Simulation summary

HSE06 hybrid DFT predicts that BaCu2P4 (Fddd) (remark: doubtful: it includes the strain energy of another functional's geometry) has an E_f of -0.56 eV per atom.
PET-OMat-S+D3(BJ) (machine-learned potential) predicts that Ag3 Al1 Ga2 Se6 (No. 82) has an E_f of -0.45 eV per atom.
r2SCAN meta-GGA gives Mg2LaCo9 (R-3m) (remark: doubtful: it includes the strain energy of another functional's geometry) an E_f of 0.02 eV per atom.
MACE-MPA-0 (machine-learned potential) predicts that Ag1 As2 Cu1 O4 (No. 1) has an E_f of -0.90 eV per atom.
MS-PBEl predicts that Cd2 Cs2 Sn1 Te4 (No. 12) (remark: doubtful: it includes the strain energy of another functional's geometry) has an E_f of -0.67 eV per atom.
r²SCAN+rVV10 predicts that Mg1 Rh5 Zr4 (No. 123) has an E_f of -0.79 eV per atom.
DFT (PBEsol) predicts that Al1 In1 N4 Sc1 Y1 (No. 8) has an E_f of -1.17 eV per atom.
r2SCAN meta-GGA gives LiCuAg3Zn4 (Imm2) an E_f of -0.07 eV per atom.
WC predicts that Ti2Co3Ga (P-3m1) (remark: doubtful: it includes the strain energy of another functional's geometry) has an E_f of -0.50 eV per atom.
HSE06 hybrid DFT gives Sc4P3N (Pm-3m) (remark: doubtful: it includes the strain energy of another functional's geometry) an E_f of -1.51 eV per atom.
DFT (PBEsol) predicts that Fe5B2Ga (I4/mcm) has an E_f of -0.25 eV per atom.
optPBE-vdW gives ordered W0.2Mo0.8Rh (No. 123) an E_f of -0.18 eV per atom.
AM05 gives Sr2Ni4MgZn5 (Cmmm) (remark: doubtful: it includes the strain energy of another functional's geometry) an E_f of -0.15 eV per atom.
PET-OMat-S (machine-learned potential) predicts that Al1 Nb2 Pt1 W4 (No. 6) has an E_f of -0.14 eV per atom.
DFT-LDA predicts that Ag2 Ca1 Ga1 (No. 166) (remark: doubtful: it includes the strain energy of another functional's geometry) has an E_f of -0.28 eV per atom.
MACE-MPA-0 (machine-learned potential) gives Co1 Fe3 Ni3 (No. 160) an E_f of 0.04 eV per atom.
DFT (PBEsol) predicts that Co3 Cu1 Ni3 (No. 176) has an E_f of 0.06 eV per atom.
PET-OMat-S (machine-learned potential) predicts that Ca2 In1 Ir2 Sn3 (No. 8) has an E_f of -0.55 eV per atom.
PET-MAD-S 1.6 (machine-learned potential) predicts that ordered Sr0.2Ca0.8S (No. 12) has an E_f of -2.48 eV per atom.
DFT-LDA predicts that Au4 Pd3 Sc2 (No. 12) (remark: doubtful: it includes the strain energy of another functional's geometry) has an E_f of -0.69 eV per atom.
r2SCAN meta-GGA predicts that Rh1 Ta1 (No. 51) has an E_f of -0.49 eV per atom.
r2SCAN meta-GGA gives Mo2 Nb1 (No. 227) an E_f of 0.09 eV per atom.
TM gives S4 V3 (No. 12) (remark: doubtful: it includes the strain energy of another functional's geometry) an E_f of -1.14 eV per atom.
mBEEF gives BiMnSe3 (P21/m) (remark: doubtful: it includes the strain energy of another functional's geometry) an E_f of -0.31 eV per atom.
rVV10 gives As1 Br1 S1 (No. 11) an E_f of -0.48 eV per atom.
r2SCAN meta-GGA gives Ga1 H1 O3 S1 (No. 2) an E_f of -1.15 eV per atom.
HSE06 hybrid DFT gives ordered MgPbTe0.5S0.5Se (No. 2) an E_f of -0.86 eV per atom.
r²SCAN+rVV10 gives a sheet of Mg2Al2S3Te2 (P-3m1) (1 layer) (remark: doubtful: it includes the strain energy of another functional's geometry) an E_f of -1.17 eV per atom.
r2SCAN meta-GGA gives Ge5 S2 Se3 Sn1 Te1 (No. 8) (remark: doubtful: it includes the strain energy of another functional's geometry) an E_f of -0.15 eV per atom.
DFT (PBEsol) predicts that Br1 F3 Rb1 Sb1 (No. 2) has an E_f of -2.22 eV per atom.
DFT (PBEsol) predicts that NiAsO4 (I41md) has an E_f of -1.05 eV per atom.
r2SCAN meta-GGA predicts that Rb2KCoH6 (Fm-3m) has an E_f of -0.29 eV per atom.